Computed values

gaseous SiH(SiH3)2, name: hydridobis(silyl)silicon
functional: CCSD(T)//ωB97X-D3(BJ)
remark: not checked against measurements
vertical ionization energy: 8.00 eV
vertical electron affinity: 1.47 eV
adiabatic electron affinity: 2.17 eV
anion vertical detachment energy: 2.93 eV

gaseous BiBr3, name: bismuth tribromide
functional: CCSD(T)//ωB97X-D3(BJ)
remark: not checked against measurements
vertical ionization energy: 10.01 eV
adiabatic ionization energy: 9.76 eV
vertical electron affinity: 1.47 eV
adiabatic electron affinity: 2.43 eV
anion vertical detachment energy: 3.77 eV

gaseous HCN, name: hydrogen cyanide
functional: ωB97M-V//ωB97X-D3(BJ)
vertical ionization energy: 13.62 eV
adiabatic ionization energy: 13.37 eV

gaseous GeClI3, name: chlorotriiodogermane
functional: CCSD(T)//ωB97X-D3(BJ)
vertical ionization energy: 9.58 eV

gaseous AlBr2, name: aluminium dibromide
functional: CCSD(T)//ωB97X-D3(BJ)
remark: not checked against measurements
vertical ionization energy: 8.46 eV
vertical electron affinity: 1.98 eV
adiabatic electron affinity: 2.50 eV
anion vertical detachment energy: 3.02 eV

gaseous InHCl2, name: dichlorohydridoindium
functional: B2GP-PLYP-D3(BJ)//ωB97X-D3(BJ)
remark: not checked against measurements
vertical ionization energy: 11.36 eV
adiabatic ionization energy: 10.50 eV
vertical electron affinity: 0.40 eV
adiabatic electron affinity: 1.70 eV
anion vertical detachment energy: 2.75 eV

gaseous TiCl4(NMe3), name: tetrachloro(trimethylamine)titanium
functional: B2GP-PLYP-D3(BJ)//ωB97X-D3(BJ)
remark: not checked against measurements
vertical ionization energy: 10.30 eV
adiabatic ionization energy (the cation is in loosely held pieces): 8.18 eV
vertical electron affinity: 1.87 eV
adiabatic electron affinity: 2.39 eV
anion vertical detachment energy: 2.73 eV

gaseous PbBr3, name: lead tribromide
functional: ωB97M-V//ωB97X-D3(BJ)
remark: not checked against measurements
vertical ionization energy: 9.45 eV
adiabatic ionization energy (the cation is rearranged): 8.37 eV
vertical electron affinity: 4.04 eV
adiabatic electron affinity: 4.59 eV
anion vertical detachment energy: 4.83 eV

gaseous TiFCl3, name: trichlorofluorotitanium
functional: r2SCAN-D4//ωB97X-D3(BJ)
vertical ionization energy: 11.38 eV

gaseous HfCl2(NEt2), name: dichloro(diethylamido)hafnium
functional: ωB97M-V//ωB97X-D3(BJ)
remark: not checked against measurements
vertical ionization energy: 6.90 eV
adiabatic ionization energy (the cation is rearranged): 6.29 eV
vertical electron affinity: 0.73 eV
adiabatic electron affinity: 0.84 eV
anion vertical detachment energy: 1.05 eV

gaseous AsPhCl2, name: dichloro(phenyl)arsine
functional: ωB97M-V//ωB97X-D3(BJ)
remark: not checked against measurements
vertical ionization energy: 9.49 eV
adiabatic ionization energy: 9.07 eV
vertical electron affinity: 0.10 eV
adiabatic electron affinity: 1.56 eV
anion vertical detachment energy: 3.57 eV

gaseous PH3, name: phosphine
functional: CCSD(T)//ωB97X-D3(BJ)
vertical ionization energy: 10.56 eV

gaseous SeCl(SMe), name: chloro(methanethiolato)selenium
functional: ωB97M-V//ωB97X-D3(BJ)
remark: not checked against measurements
vertical ionization energy: 9.03 eV
adiabatic ionization energy: 8.59 eV
vertical electron affinity: 0.33 eV
adiabatic electron affinity: 1.67 eV
anion vertical detachment energy: 3.00 eV

gaseous MoOBr3, name: tribromooxomolybdenum
functional: PBE0-D3(BJ)//ωB97X-D3(BJ)
remark: not checked against measurements
vertical ionization energy: 8.60 eV
adiabatic ionization energy: 8.34 eV
vertical electron affinity: 2.69 eV
adiabatic electron affinity: 3.13 eV
anion vertical detachment energy: 3.47 eV

gaseous GaH2Cl, name: chlorodihydridogallium
functional: ωB97M-V//ωB97X-D3(BJ)
vertical ionization energy: 11.00 eV

gaseous GeF(NH2), name: amidofluorogermanium
functional: r2SCAN-D4//ωB97X-D3(BJ)
remark: not checked against measurements
vertical ionization energy: 10.21 eV
adiabatic ionization energy: 9.58 eV
adiabatic electron affinity: 0.22 eV
anion vertical detachment energy: 0.96 eV

gaseous InBr3(thf), name: tribromo(tetrahydrofuran)indium
functional: r2SCAN-D4//ωB97X-D3(BJ)
remark: not checked against measurements
vertical ionization energy: 9.33 eV
adiabatic ionization energy: 9.08 eV
vertical electron affinity: 0.44 eV
adiabatic electron affinity: 1.69 eV
anion vertical detachment energy: 2.59 eV

gaseous InMe2(vinyl), name: dimethyl(vinyl)indium
functional: B2GP-PLYP-D3(BJ)//ωB97X-D3(BJ)
remark: not checked against measurements
vertical ionization energy: 9.03 eV
adiabatic ionization energy: 8.04 eV
adiabatic electron affinity: 0.30 eV
anion vertical detachment energy: 1.03 eV

gaseous InMe2, name: dimethylindium
functional: ωB97M-V//ωB97X-D3(BJ)
remark: not checked against measurements
vertical ionization energy: 6.83 eV
adiabatic ionization energy: 5.82 eV
vertical electron affinity: 0.79 eV
adiabatic electron affinity: 1.23 eV
anion vertical detachment energy: 1.46 eV

gaseous SiEt(NMe2), name: (dimethylamido)(ethyl)silicon
functional: PBE0-D3(BJ)//ωB97X-D3(BJ)
remark: not checked against measurements
vertical ionization energy: 7.68 eV
adiabatic ionization energy: 7.29 eV

gaseous Hf(NEtMe), name: (ethylmethylamido)hafnium
functional: B2GP-PLYP-D3(BJ)//ωB97X-D3(BJ)
remark: not checked against measurements; spin-contaminated
vertical ionization energy: 5.92 eV

gaseous NHF2, name: difluoroamine
functional: ωB97M-V//ωB97X-D3(BJ)
vertical ionization energy: 12.23 eV

gaseous WF2(NH2), name: amidodifluorotungsten
functional: CCSD(T)//ωB97X-D3(BJ)
remark: not checked against measurements; a ground state's spin is unsure
vertical ionization energy: 7.87 eV
adiabatic ionization energy: 7.83 eV
vertical electron affinity: 0.53 eV
adiabatic electron affinity: 0.85 eV

gaseous V(OMe)2, name: dimethoxovanadium
functional: ωB97M-V//ωB97X-D3(BJ)
remark: not checked against measurements
vertical ionization energy: 7.27 eV
adiabatic ionization energy: 7.09 eV
vertical electron affinity: 0.30 eV
adiabatic electron affinity: 0.37 eV
anion vertical detachment energy: 0.36 eV